First-principles data

Formula, Symmetry, System, Method, Remark, Result
BaSb2B2O7, R32, Sb on Ba's site, r2SCAN with HSE06 band edges, further charges may be stable, zero phonon line (hole capture at charge 0) 2.34 eV; relaxation energy (hole capture at charge 0) 1.45 eV; mean phonon energy (hole capture at charge 0) 40 meV; lower bound on the Huang Rhys factor (hole capture at charge 0) 36.3; classical barrier to nonradiative capture (hole capture at charge 0) 0.14 eV; emission peak if radiative (hole capture at charge 0) 0.90 eV
(101) marcasite-type copper diselenide surface, -, Se termination above Cu, r2SCAN, -, tensile surface stress averaged over directions 2.0 N/m
RbAuSe, Cmcm, "(010) surface, ending in Se over Rb", r2SCAN+rVV10, -, tensile surface stress averaged over directions 0.2 N/m
AgAl3As2Se2, P-4m2, "neutral Ag vacancy, Ag-rich", r2SCAN, -, unrelaxed formation energy 0.84 eV
(101) SnGe2Si surface, I-42d, "Sn termination above Ge, from the bulk band edges", HSE06, -, electron affinity 3.47 eV
indium(II) oxide, I4/mmm, C substituting for O, DD-RSH-CAM, -, transition level above valence band (-1/-2) 2.33 eV; transition level below conduction band (-1/-2) 0.01 eV
Al2SbAs, P-4m2, "neutral Sb vacancy, Sb-rich limit", r2SCAN+rVV10, -, formation energy 3.36 eV
(001) La4CoSnBi surface, Cmcm, half a plane of La termination above La2CoSnBi, r2SCAN, -, outer atoms move out from slab middle (La) -0.21 Å
La3Mn2Sb3O14, R-3m, "neutral Mn vacancy, under Mn-rich growth conditions, 3a site at x = 0, y = 0, z = 0", r2SCAN+U, -, formation energy 3.71 eV
gallium mononitride, -, pair made of Ca substituting for Ga and S substituting for N, r2SCAN, -, transition level above valence band (+1/0) -0.04 eV
(001) YNiGaGe2 surface, Cmmm, NiGaGe termination above YGe, r2SCAN, -, work function 4.76 eV
TmPtSi, Pnma, "(100) surface, ending in half a plane of Tm over Si, Pt, Pt, Si and 2 Tm", r2SCAN, -, work function 2.57 eV
platinum disulphide, R-3m, -, r2SCAN+rVV10, -, exfoliation energy 20.7 meV/Å²; exfoliation energy 75 meV/atom; exfoliation energy from a better stacking 21.8 meV/Å²
(100) Sr11In7 surface, Fm-3m, In termination above 4 In, r2SCAN, -, surface energy 0.58 J/m²
Y5Ir3, P63/mcm, "(0001) surface, ending in half a plane of Y over Y3Ir3", r2SCAN, -, work function 2.90 eV
orthorhombic dicalcium silicide, Pnma, "native Ca interstitial, in the growth environment that most promotes this defect", r2SCAN with HSE06 band edges, further charges may be stable, formation energy with Fermi level at valence band top (charge +2) 1.46 eV; formation energy with Fermi level at valence band top (charge +1) 2.14 eV; formation energy with Fermi level at valence band top (charge 0) 2.85 eV
CaAl4S7, Pmn21, "Al on S's site, site 4b at 0.24 0.82 0.35, in the growth that favours it most", r2SCAN with HSE06 band edges, further charges may be stable, formation energy with Fermi level at valence band top (charge +3) -3.67 eV; formation energy with Fermi level at valence band top (charge +2) -1.12 eV; formation energy with Fermi level at valence band top (charge +1) 0.17 eV; formation energy with Fermi level at valence band top (charge 0) 2.99 eV; formation energy with Fermi level at valence band top (charge -1) 5.80 eV; formation energy with Fermi level at valence band top (charge -2) 9.79 eV
(100) Ga2GeO4 surface, Ama2, "GeO termination above O, from the bulk band edges", HSE06, -, ionization energy 7.31 eV
jimboite (manganese orthoborate), -, "(001) surface plane, Mn termination above 2 O", r2SCAN+U, -, empty surface states below conduction bottom 0.45 eV; tensile surface stress averaged over directions -0.1 N/m
In2AlAs3, I-4m2, "Er substituting for In, in the growth environment that most promotes this defect", r2SCAN+rVV10 with HSE06 band edges, -, formation energy with Fermi level in mid gap 1.76 eV
aluminium nitride, -, "Ga interstitial migration, q = +1", RPA+ on r2SCAN's orbitals, this method missed its lab check, migration barrier (within the (0 0 1) plane) 0.40 eV
MgAl2SiN4, I-42m, N vacancy, HSE06, -, transition level above valence band (0/-1) 4.46 eV; transition level below conduction band (0/-1) 0.03 eV
1T-titanium disulphide, P-3m1, native Ti interstitial, r2SCAN+rVV10 with HSE06 band edges, "further charges may be stable; Its formation energy is below zero at every Fermi level, so either the crystal takes up this defect in bulk, or a competing phase that would limit it isn't listed", transition level above valence band (+4/+3) 0.59 eV; transition level below conduction band (+4/+3) 0.04 eV; transition level above valence band (+3/+2) 0.60 eV; transition level below conduction band (+3/+2) 0.02 eV; transition level above valence band (+2/+1) 0.61 eV; transition level below conduction band (+2/+1) 0.01 eV
Cu2Al2TeSe3, C2, "Al on Cu's site, in the growth that favours it most", r2SCAN with HSE06 band edges, further charges may be stable, formation energy with Fermi level at valence band top (charge +2) -0.32 eV; formation energy with Fermi level at valence band top (charge 0) 2.41 eV; formation energy with Fermi level at valence band top (charge -1) 5.05 eV; formation energy with Fermi level at valence band top (charge -2) 7.08 eV